BaZnO₂ (barium zincate) (P3₁21) was studied in PBE, where its ρ_calc equals 5.64 g/cm^3, its energy relative to the most stable decomposition products equals -16 meV per atom and its atomisation energy per atom equals 4.34 eV atom⁻¹. SrSeO3 (Pnma) was studied in r2SCAN, where its ρ_calc equals 4.28 g/cm^3 and its atomisation energy per atom equals 4.57 eV atom⁻¹. Within r2SCAN+rVV10, Ta₂Zn₂Mg₂O₉ (P3c1) is found to have a ρ_calc of 7.05 g/cm^3, an energy relative to the most stable decomposition products of 14 meV per atom and an atomisation energy per atom of 6.04 eV atom⁻¹. AlBePdCo (P4mm) was studied in r2SCAN, where its ρ_calc equals 7.36 g/cm^3, its atomisation energy per atom equals 4.60 eV atom⁻¹ and its density of states at the Fermi level equals 0.244 per eV per atom. Lu₂SbHO₂ (Fmm2) was studied in r2SCAN+D3, where its ρ_calc equals 8.99 g/cm^3, its energy relative to the most stable decomposition products equals 131 meV per atom and its density of states at the Fermi level equals 0.20 per eV per atom. Within r2SCAN, AlLu₂Li (P4/mmm) is found to have a ρ_calc of 7.10 g/cm^3, an atomisation energy per atom of 3.62 eV atom⁻¹ and a density of states at the Fermi level of 0.531 per eV per atom. Within r2SCAN+rVV10, BiSrTlCl₆ (Imm2) is found to have a ρ_calc of 4.63 g/cm^3 and an atomisation energy per atom of 3.38 eV atom⁻¹. Ru₂Y₂Te (R3̄m) was studied in r2SCAN, where its ρ_calc equals 6.90 g/cm^3, its energy relative to the most stable decomposition products equals 49 meV per atom, its atomisation energy per atom equals 5.40 eV atom⁻¹ and its density of states at the Fermi level equals 0.65 per eV per atom. ZrSc (Pmmn) was studied in r2SCAN, where its ρ_calc equals 4.72 g/cm^3, its energy relative to the most stable decomposition products equals 15 meV per atom, its atomisation energy per atom equals 4.85 eV atom⁻¹ and its density of states at the Fermi level equals 1.35 per eV per atom. La₃B₂N₃ (P2/m) was studied in r2SCAN, where its ρ_calc equals 6.27 g/cm^3 and its density of states at the Fermi level equals 0.20 per eV per atom. Within r2SCAN+rVV10, MgZnTe2 (P-4m2) is found to have a ρ_calc of 4.66 g/cm^3, an energy relative to the most stable decomposition products of 21 meV per atom and an atomisation energy per atom of 2.89 eV atom⁻¹. ZnHoSiH (P4/nmm) was studied in r2SCAN, where its ρ_calc equals 7.48 g/cm^3 and its density of states at the Fermi level equals 0.082 per eV per atom. PtMgSi (Pnma) was studied in r2SCAN, where its ρ_calc equals 8.56 g/cm^3, its energy relative to the most stable decomposition products equals 2 meV per atom, its atomisation energy per atom equals 4.79 eV atom⁻¹ and its density of states at the Fermi level equals 0.27 per eV per atom. Co₃PrO₆ (Cm) was studied in r2SCAN, where its ρ_calc equals 5.99 g/cm^3 and its energy relative to the most stable decomposition products equals -1 meV per atom. Within r2SCAN, Al₂CdY (P4/mmm) is found to have a ρ_calc of 5.13 g/cm^3, an energy relative to the most stable decomposition products of 74 meV per atom, an atomisation energy per atom of 3.46 eV atom⁻¹ and a density of states at the Fermi level of 0.29 per eV per atom. LuPd2Au (P4/mmm) was studied in PBEsol, where its ρ_calc equals 14.48 g/cm^3 and its density of states at the Fermi level equals 0.17 per eV per atom. Ag₂Sc (I4/mmm) was studied in r2SCAN, where its ρ_calc equals 7.78 g/cm^3, its energy relative to the most stable decomposition products equals -55 meV per atom and its density of states at the Fermi level equals 0.37 per eV per atom. ScNb2B6 (P6/mmm) was studied in PBEsol, where its ρ_calc equals 5.89 g/cm^3 and its density of states at the Fermi level equals 0.22 per eV per atom. Na₃TeCl (Pm3̄m) was studied in r2SCAN+rVV10, where its ρ_calc equals 2.88 g/cm^3, its energy relative to the most stable decomposition products equals 131 meV per atom and its atomisation energy per atom equals 2.83 eV atom⁻¹. Within r2SCAN+rVV10, ZnLi₂Ge (P6₃/mmc) is found to have a ρ_calc of 3.95 g/cm^3, an energy relative to the most stable decomposition products of -34 meV per atom, an atomisation energy per atom of 2.62 eV atom⁻¹ and a density of states at the Fermi level of 0.08 per eV per atom. As measured, ZnLi2Ge (low-temperature β, Li2ZnSi type, P-3m1) has a density of 3.77 g/cm³ (X-ray density, X-ray diffraction). Within r2SCAN, Ca₂BaSb₂ (P3̄m1) is found to have a ρ_calc of 3.92 g/cm^3, an energy relative to the most stable decomposition products of -43 meV per atom and an atomisation energy per atom of 3.56 eV atom⁻¹. Th₃Si₄H₂ (P6̄2m) was studied in r2SCAN, where its ρ_calc equals 7.59 g/cm^3, its atomisation energy per atom equals 5.26 eV atom⁻¹ and its density of states at the Fermi level equals 0.041 per eV per atom. Cd₂SCl₂ (I4̄m2) was studied in r2SCAN+D4, where its ρ_calc equals 4.05 g/cm^3 and its energy relative to the most stable decomposition products equals 65 meV per atom. KCuSn4Te5 (I-4) was studied in r2SCAN, where its ρ_calc equals 5.72 g/cm^3, its energy relative to the most stable decomposition products equals 59 meV per atom and its atomisation energy per atom equals 2.99 eV atom⁻¹. Within r2SCAN, ZnKP (P6̄m2) is found to have a ρ_calc of 3.09 g/cm^3, an energy relative to the most stable decomposition products of 7 meV per atom and an atomisation energy per atom of 2.49 eV atom⁻¹. Cs₂W₃O₁₂Te (P6₃) was studied in r2SCAN, where its ρ_calc equals 6.45 g/cm^3, its energy relative to the most stable decomposition products equals -10 meV per atom and its atomisation energy per atom equals 5.61 eV atom⁻¹. AlNaSiS₄ (I4̄) was studied in r2SCAN, where its ρ_calc equals 2.16 g/cm^3 and its atomisation energy per atom equals 4.16 eV atom⁻¹. Sr₃As₁₁P₃ (P1) was studied in r2SCAN+rVV10, where its ρ_calc equals 4.36 g/cm^3, its energy relative to the most stable decomposition products equals 115 meV per atom and its atomisation energy per atom equals 3.37 eV atom⁻¹. Within rev-vdW-DF2, Bi₂ThTe (Cmcm) is found to have a ρ_calc of 9.87 g/cm^3, an energy relative to the most stable decomposition products of 22 meV per atom and a density of states at the Fermi level of 0.17 per eV per atom. Ag₂Ca₃LiP₃ (Amm2) was studied in r2SCAN, where its ρ_calc equals 4.09 g/cm^3, its energy relative to the most stable decomposition products equals -7 meV per atom and its atomisation energy per atom equals 3.63 eV atom⁻¹. Within r2SCAN, rhombohedral aluminum carbide (R3̄m) is found to have a ρ_calc of 2.98 g/cm^3, an energy relative to the most stable decomposition products of -220 meV per atom and an atomisation energy per atom of 5.54 eV atom⁻¹. Experimentally, it has a density of 2.99 g/cm³ (specific gravity). 3R-CaSi2 (R-3m) was studied in r2SCAN+rVV10, where its ρ_calc equals 2.39 g/cm^3, its energy relative to the most stable decomposition products equals -13 meV per atom, its atomisation energy per atom equals 4.39 eV atom⁻¹ and its density of states at the Fermi level equals 0.22 per eV per atom. Measurements on CaSi2 (C12, R-3m) find a density of 2.5 g/cm³.